| compound | space group | system | functional | remark | result |
|---|---|---|---|---|---|
| diniobium nitride | P-31m | Sn substituting for Nb (SnNb) | optB86b-vdW on r²SCAN geometries | not checked against measurements | solution energy of Sn relative to bulk Sn and bulk Nb 3.16 eV |
| protonolysis reaction TaBr₄F(g) + HF(g) → TaBr₃F₂(g) + HBr(g) | - | - | transition-state theory with Eckart tunneling on ωB97M-V//ωB97X-D3(BJ) | this method missed its lab check on rates | log10 of the bimolecular rate constant in cm³/(molecule·s) at 100 °C (high-pressure limit) -12.6; log10 of the bimolecular rate constant in cm³/(molecule·s) at 200 °C (high-pressure limit) -12.6; log10 of the bimolecular rate constant in cm³/(molecule·s) at 300 °C (high-pressure limit) -12.6; log10 of the bimolecular rate constant in cm³/(molecule·s) at 400 °C (high-pressure limit) -12.6 |
| gaseous Zn(EtCp)2 | - | name: bis(ethylcyclopentadienyl)zinc | binary-encounter-Bethe (BEB) theory on G0W0 levels//ωB97X-D3(BJ) | not checked against measurements | peak position of the electron-impact ionization cross section 74 eV |
| bare Mo(110) surface | - | N atom (bonded to H and 2 C, and to Mo of the surface) of intact adsorbed HNEt2, surface coverage 0.89 nm⁻² | r²SCAN ΔSCF on r²SCAN+rVV10 geometries | not checked against measurements | core-level N 1s binding-energy shift (relative to N bonded to H and 2 C in gaseous HNEt2, after adding the adsorbate-free surface's work function) 0.03 eV; initial-state part of the N 1s shift (relative to N bonded to H and 2 C in gaseous HNEt2, after adding the adsorbate-free surface's work function) 2.83 eV; final-state (screening) part of the N 1s shift (relative to N bonded to H and 2 C in gaseous HNEt2, after adding the adsorbate-free surface's work function) -2.80 eV |
| platinum | Fm-3m | migration of the S interstitial | RPBE on rescaled r²SCAN geometries | not checked against measurements; run without spin, though r2SCAN would give the crystal moments; the small cell strains the interstitial, raising its energy; the small cell strains the saddle, raising its energy | activation barrier for 3D migration neglecting zero-point vibrational energy 0.85 eV; E_m for 3D diffusion (incl. r2SCAN ZPE) 0.82 eV |
| the reaction SiH4* → SiH3* + H* on Si-terminated MnP-type RhSi(011) (axes b < a < c) precovered with 12.6 Si per nm² | - | 1.58 nm² cell | optB88-vdW//rev-vdW-DF2 | the same calculation in rev-vdW-DF2 missed its lab check on clean surfaces' barriers; the search may have missed a lower arrangement of the layer | barrier height from the adsorbed reactant to the transition state 0.46 eV; reverse barrier referenced to the products adsorbed separately 1.17 eV; saddle-point energy with respect to the gaseous reactant 0.15 eV |
| silicon | - | Au–O defect pair (Au_Si–Oᵢ), N↑ − N↓ equivalent to 0 μB at q = +1 and 1 μB at q = 0 | DD-r²SCAN | such values missed their lab check | E_em^vert (e⁻ capture, initial q = +1) 0.80 eV; vertical optical transition energy for electron ionization at q = 0 0.98 eV; E_em^vert (h⁺ capture, initial q = 0) 0.17 eV; E_abs for hole photoemission to the valence band from q = +1 (vertical) 0.35 eV |
| fluorinated (-111) facet of m-ZrO₂ carrying 18.0 F per square nanometre | - | ligand transfer F* + Zn(C2H5)2 → C2H5* + ZnF(C2H5), which hands C2H5 to a top Zr atom (originally bonded to 5 F and 3 O), surface area of 1.33 nm² per cell | transition-state theory on HSE06-D3(BJ)//r²SCAN+rVV10 | r2SCAN+rVV10 missed its lab check on barriers; the products lie above the transition state; the starting site has a lower form; the surface is metastable, as it has a lower form | lg(r/s⁻¹) per free surface site at 150 °C, starting from the gas at a pressure of 1 Torr -3.4; lg(r/s⁻¹) per free surface site at 250 °C, starting from the gas at a pressure of 1 Torr -2.9; lg(r/s⁻¹) per free surface site at 350 °C, starting from the gas at a pressure of 1 Torr -2.6; log10 of the rate constant (s⁻¹) from the adsorbed state at 150 °C 1.9; log10 of the rate constant (s⁻¹) from the adsorbed state at 250 °C 3.8; log10 of the rate constant (s⁻¹) from the adsorbed state at 350 °C 5.0 |
| clean rutile TiO₂(110) | - | reaction MeOH → OMe* + H* (dissociative adsorption), A = 1.15 nm² per surface cell | RPBE//r²SCAN+rVV10 | r2SCAN+rVV10 missed its lab check on barriers; sensitive to the slab's thickness | E_a (relative to the adsorbed state) 0.27 eV; apparent activation energy (TS relative to the separated reactants) -0.14 eV; energy barrier of the reverse step 0.44 eV |
| inward diffusion of F at the Ni/Si-terminated NiSi(111) surface | - | axes b < a < c, 1.3 F atoms/nm², from its most stable site on the surface to that up to 2.15 Å deep | RPBE + harmonic transition-state theory on rescaled rev-vdW-DF2 geometries and vibrations | not checked against measurements; a whole plane shifted sideways, so it may depend on the slab's size; the saddle leads to a state with a displaced host atom | log10 of the rate coefficient in 1/s at 200 °C -26.2; log10 of the rate coefficient in 1/s at 300 °C -19.3; log10 of the rate coefficient in 1/s at 400 °C -14.4 |
| tetragonal STO | - | W substituting for Ti (WTi), charge +1, spin 1/2, about C1 symmetry, nucleus: Ti with 6 O at 1.88 to 2.03 Å, 3.95 Å from the atom with the most spin | r²SCAN on HSE06 geometries | hardly checked against measurements for such a metal; much of the isotropic part may be the PAW potential's error; some of the distortion may be the host's own; the orbital term is left out, and may be large; in a test radical the isotropic part was over 25% off the all-electron value | A_iso(⁴⁷Ti) 1.93 MHz |
| alpha-aluminum oxide | - | Ga–Hf defect pair (GaAl–HfAl), charge 0, spin 1/2, about C3 symmetry, nucleus: O with 4 Al at 1.86 to 1.99 Å, 4.95 Å from the atom with the most spin, mean of 3 alike | DD-PBE0 on HSE06 geometries | this charge is never the stable one | isotropic ¹⁷O hyperfine constant A_iso -3.37 MHz; ¹⁷O anisotropic HFCC A_aniso (A∥ = A_iso + 2A_aniso) -0.64 MHz; ¹⁷O quadrupole coupling constant 3.12 MHz; site spin magnetisation (Voronoi-cell integration) 0.004 electrons |
| gaseous In2(dmae)2(Me)4 in the saturated vapor over solid In2(dmae)2(Me)4 | - | molecular crystal, space group Pna21 | r²SCAN-D4//rev-vdW-DF2 | the same calculation in rev-vdW-DF2 missed its lab check on differences between like compounds; melting and decomposition are ignored; this method overstates metal-organics' vapor pressures, on average over tenfold | vapor mole fraction y_i at P_sat = 1 Torr 1 |
| Ru(cyclo[CH2CHCHCHCHCH]) adsorbed on Ru(0001) precovered with 3.9 CO per nm² | - | 1.02 nm² cell | optB88-vdW//rev-vdW-DF2 | the same calculation in rev-vdW-DF2 missed its lab check on clean surfaces | energy of formation from Ru(s), CH₄(g) and H₂(g) 5.71 eV |
| cubic indium(III) oxide | - | As substituting for O (AsO), spin magnetic moments of 0 and 1 μB in charge states +5 and +4, respectively, metastable in charge state +5 | DD-r²SCAN | it has rearranged away from the named sites; one charge is never the lowest (negative U); an unsure charge correction; such values missed their lab check | energy released on relaxing charge state +5 from the equilibrium geometry of charge state +4 to its own 1.71 eV |
| gaseous MnCp(CO)2(N2) | - | name: dicarbonyl(cyclopentadienyl)(dinitrogen)manganese | G0W0@ωB97X-D3(BJ)//ωB97X-D3(BJ) | not checked against measurements | ionization energy of occupied level 1, counted from the highest, degenerate levels grouped 7.4 eV; ionization energy of occupied level 2, counted from the highest, degenerate levels grouped 7.7 eV; ionization energy of occupied level 3, counted from the highest, degenerate levels grouped 7.9 eV; ionization energy of occupied level 4, counted from the highest, degenerate levels grouped 9.7 eV; ionization energy of occupied level 5, counted from the highest, degenerate levels grouped 13.1 eV; ionization energy of occupied level 6, counted from the highest, degenerate levels grouped 13.5 eV |
| amorphous GaZnO_x (Ga/Zn = 2/1) | - | Ga atom (bonded to 4 O; 3.26 Å from the defect) at an O vacancy (charge +2; the missing O was bonded to 3 Ga; nearest metals Ga at 2.7 Å, Ga at 2.7 Å, Ga at 3.3 Å, Zn at 3.3 Å and Ga at 3.3 Å) | HSE06 on r²SCAN geometries | such values missed their lab check; a learned potential made the glass | ⁷¹Ga QCC (C_Q) -31.9 MHz |
| α-cristobalite SiO₂(101) surface with 4.9 single silanol groups/nm² | - | reaction O-Sn(tBu)(NMe2)2* + H2O → O-Sn(tBu)(NMe2)(OH)* + HNMe2 (co-reactant's ligand exchange; following O-H* + Sn(tBu)(NMe2)3 → O-Sn(tBu)(NMe2)2* + HNMe2; the grafted Sn is bonded to one O of the surface), in-plane supercell area of 1.63 nm² | HSE06-D3(BJ)//r²SCAN+rVV10 with a ωB97M-V cluster correction | r2SCAN+rVV10 missed its lab check on barriers | forward barrier from the adsorbed state 0.33 eV; ΔE‡ relative to separated reactants -0.34 eV; E_a,rev (from adsorbed products) 0.30 eV; overall barrier height including desorption, max(E_j − E_i) over all states i and later states j 0.60 eV |
| trinickel silicide | Pm-3m | Li diffusion via vacancies, Ni-site substitutional–vacancy pair, vacancy also on the Ni site | RPBE on r²SCAN geometries | not checked against measurements | impurity–vacancy binding energy (positive if attractive) 0.05 eV |
| monoclinic hafnia | P2₁/c | vacancy–H defect pair (Va_O–Hᵢ), O site, CN = 4 (Hf), d_avg = 2.20 Å, M = 1 μB (q = 0), 0 μB (q = -1), metastable at q = 0 | HSE | one charge is never the lowest (negative U); one vibration describes it poorly; the host also self-traps holes; such barriers missed their lab check, and real ones can be far lower | Marcus barrier for valence-band hole capture by the -1 charge state 2.04 eV |
| O-vacancy defect with NH added, near the a-HfO₂/a-In₂O₃ heterointerface | - | within non-crystalline HfO₂, 2.0 Å from interface no. 1 | HISS | one site in one model; a metastable level in HSE06; the passivant doesn't stay bonded at the defect; the defect moves or rebonds away from this site; a nearby site is lower; a lower state of another sort isn't counted; includes a wider rearrangement of the stack; the same calculation in HSE06 missed its lab check | (+6/+5) charge transition level above the a-In₂O₃ VBM 2.13 eV |
| vacancy-compensated In-doped ZrO₂ (monoclinic, P21/c) with 6.25% In on cation sites and 1.56% vacancies on O sites | - | in-plane cell vectors of the polar phase's (001) plane scaled by -2% biaxial strain, own orientation of lowest energy, one special quasi-random Zr₃₀In₂O₆₃ cell | LDA | not checked against measurements | energy difference from the polar Pca2_1 film, E − E_film(Pca2_1) -25.8 meV per formula unit |
| tantalum mononitride | P-6m2 | Os substituting for N (OsN) | PBEsol on r²SCAN geometries | not checked against measurements; may not be converged with the cell's size | dissolution energy of Os with bulk Os and N₂ as reference states 12.23 eV |
| β-Si₃N₄(0001) terminated with 6.0 NH₂ and 6.0 NH groups per nm² | - | reaction Cr(CO)6 → Cr(CO)5* + CO (neutral ligand's displacement), A = 1.50 nm² per surface cell | HSE06-D3(BJ)//r²SCAN+rVV10 | not checked against measurements | E_a (relative to the adsorbed state) 1.57 eV; apparent activation energy (TS relative to the separated reactants) 1.09 eV; activation energy of the reverse reaction starting from the adsorbed products 0.97 eV; energetic span δE, max(E_j − E_i) with state j after state i, desorption included 1.57 eV |